Crystal & Space group & Case & Theory & Result \\
\hline
AuCu$_{2}$ & Immm & - & AM05 & DOS near E$_{F}$ (about ±0.2 eV) 0.280 states/eV per atom; average Fermi velocity 9.834 10⁵ m/s \\
AlHfZr$_{6}$ & P$\bar{6}$m2 & on the lattice of Ti6HfAl & TM & DOS near E$_{F}$ (about ±0.2 eV) 0.595 states/eV per atom \\
NiAs-type niobium monosulfide & - & -1.5% biaxial strain in the (10-10) plane & HSE & DOS near E$_{F}$ (about ±0.2 eV) 0.526 states/eV per atom; average Fermi velocity 6.708 10⁵ m/s; ΔE vs. the undeformed cell 7.844 meV per atom; average in-plane stress (tensile positive) -5.511 GPa \\
Ir$_{2}$Si & Fm$\bar{3}$m & - & AM05 & DOS near E$_{F}$ (about ±0.2 eV) 0.824 states/eV per atom; average Fermi velocity 6.583 10⁵ m/s; isotropic shear modulus μ (Hill approximation) 75.86 GPa; Young's modulus (Voigt–Reuss–Hill average) 208.8 GPa; ν (Hill average) 0.376; isotropic aggregate V$_{P}$ 4.933 km s⁻¹ \\